First-principles data

L10 NiZn, +3% (001) biaxial strain by PBEsol => DOS near EF (about ±0.2 eV) 0.491 states/eV per atom, mean Fermi speed 5.134 10⁵ m/s, E_strain 3.756 meV per atom, ⟨σ∥⟩ (tension positive) 1.029 GPa
trigonal HgZnTe2 in P3m1, No. 156, under uniaxial strain of +1.5% in the [0001] direction by PBE => cell volume per atom 33.7 A^3/atom
triclinic CuFePt2F12 in P-1, No. 2 by HSEsol => calculated VBM–CBM gap 0.00 eV
cubic Sn3Si5 in P-43m, No. 215, at p = 2 GPa by LAK => cell volume per atom 25.4 A^3/atom